1. methylated a-SiO₂ (SiOCH model) with 2.8 Si-CH₃ and 1.4 OH per nm², reaction [C2H3O2]* + Ru(tmm)(CO)3 → [C2H3O2]Ru(tmm)(CO)2* + CO (Ru(tmm)(CO)3 = tricarbonyl(trimethylenemethane)ruthenium) at a full inhibitor layer of acetic acid (bound by AcOH + OH* → C2H3O2* + H2O; 0.7 per nm²), 1.45 nm² supercell, gas pressure 10 Pa: transition-state theory on rev-vdW-DF2//r2SCAN+rVV10 (remark: not checked against measurements; an unconfirmed saddle; one patch of a glass that a learned potential made; the slab may have a lower form; with estimated vibrations) base-10 logarithm of the unimolecular rate constant from the adsorbed state in s⁻¹ at 250 °C -6.4
2. a-Si₃N₄ with 4.3 NH₂/nm² and 4.3 NH/nm², reaction [CH3O3S]* + Hf(NMe2)4 → NMe2* + [CH3O3S]Hf(NMe2)3 (Hf(NMe2)4 = tetrakis(dimethylamido)hafnium) at a full inhibitor layer of methanesulfonic acid (bound by MeSO3H + NH2* → CH3SO3* + NH3; 3.4 per nm²), less one molecule per cell,, 1.16 nm² supercell, gas pressure 10 Pa: transition-state theory on rev-vdW-DF2//r2SCAN+rVV10 (remark: not checked against measurements; an unconfirmed saddle; its edge-sharing tetrahedra may be unusually reactive; one patch of a glass that a learned potential made; the slab has a lower form; with estimated vibrations) base-10 logarithm of the unimolecular rate constant from the adsorbed state in s⁻¹ at 250 °C -4.6